Computed values

## intermetallic ScPd$_{4}$Ga$_{3}$ [R3]
r2SCAN results
average volume per atom: 15 Å^3/atom

## lithium copper niobium sulfide (Li$_{2}$CuNbS$_{4}$) [I$\bar{4}$]
r2SCAN results
average volume per atom: 21 Å^3/atom

## Tl$_{6}$SeS$_{2}$ [P31m]
HSE06+D3 results
average volume per atom: 28 Å^3/atom

## barium copper iron fluoride (BaCuFeF$_{6}$) [P2$_{1}$/c]
r2SCAN+U results
average volume per atom: 14 Å^3/atom

## RuPd3P5 [Pc]
r2SCAN+rVV10 results
average volume per atom: 16 Å^3/atom

## YCuAlP [R3m]
r2SCAN+rVV10 results
average volume per atom: 19 Å^3/atom

## AlGe$_{4}$N$_{5}$ [Cmc2$_{1}$]
r2SCAN results
average volume per atom: 13 Å^3/atom

## intermetallic Mn$_{2}$Co$_{4}$Ga [P4mm]
r2SCAN results
average volume per atom: 12 Å^3/atom

## niobium vanadium oxide (NbVO$_{5}$) [C2/m]
r2SCAN results
average volume per atom: 12 Å^3/atom

## BaWS4 [I41/a]
r2SCAN+rVV10 results
average volume per atom: 28 Å^3/atom

## niobium chromium carbide (NbCr$_{2}$C$_{2}$) [R$\bar{3}$m]
r2SCAN results
average volume per atom: 11 Å^3/atom

## V2WO7 [P21/c]
r2SCAN+U+rVV10 results
average volume per atom: 11 Å^3/atom

## tungsten boride (W$_{4}$B) [C2/m]
r2SCAN results
average volume per atom: 14 Å^3/atom

## titanium niobium tungsten nitride (Ti$_{10}$NbW$_{3}$N$_{14}$) [P1]
r2SCAN results
average volume per atom: 10 Å^3/atom

## intermetallic V$_{9}$InSn$_{2}$ [Cmcm]
PBEsol results
average volume per atom: 15 Å^3/atom

## calcium bismuth zirconium sulfide (CaBi$_{2}$ZrS$_{6}$) [P2/c]
r2SCAN results
average volume per atom: 28 Å^3/atom